Computed values

AgCu3 [No. 123], Au at the Cu position (AuCu) (site 1 of 2), doped with 8.33% gold and biaxially strained by -2% in the (001) plane; PBEsol; near-Fermi-level density of states (DOS, window half-width ≈ 0.4 eV): 0.278 states/eV per atom
B2 FeCo [Pm-3m]; revPBE (remark: doubtful); near-Fermi-level density of states (DOS, window half-width ≈ 0.4 eV): 0.637 states/eV per atom; spin polarisation near the Fermi level: -52.93 %